PBEsol on r²SCAN geometries gives Bi on Ta's site in amorphous Ta50N32O18 (mean over sites) (remark: not checked against measurements; a learned potential made the glass; some hops end in hardly any well; only 2 sites gave a value; sites were chosen for an easy hop of the host's atom) a migration barrier into a neighboring Ta vacancy of 0.93 eV.

PBEsol on r²SCAN geometries gives substitutional Pt on the Ta site in amorphous Ta50C25N25 (arithmetic mean over sites) (remark: not checked against measurements; a learned potential made the glass; some hops end in hardly any well; sites were chosen for an easy hop of the host's atom) a migration barrier into a neighboring Ta vacancy of 0.46 eV.

PBEsol on r²SCAN geometries gives substitutional B on the Ta site in amorphous Ru37Ta37N26 (arithmetic mean over sites) (remark: not checked against measurements; a learned potential made the glass; only 1 site gave a value; sites were chosen for an easy hop of the host's atom) a migration barrier into a neighboring Ta vacancy of 0.50 eV.

RPBE on r²SCAN geometries predicts that substitutional Be on the Ta site in amorphous TaB2 (arithmetic mean over sites) (remark: not checked against measurements; a learned potential made the glass; some hops end in hardly any well; only 2 sites gave a value; sites were chosen for an easy hop of the host's atom) has a migration barrier into a neighboring Ta vacancy of 0.55 eV.

PBEsol on r²SCAN geometries predicts that substitutional Be on the Ta site in amorphous Ta4N5 (arithmetic mean over sites) (remark: not checked against measurements; a learned potential made the glass; some hops don't start from their lowest state; only 2 sites gave a value; sites were chosen for an easy hop of the host's atom) has a migration barrier into a neighboring Ta vacancy of 0.22 eV.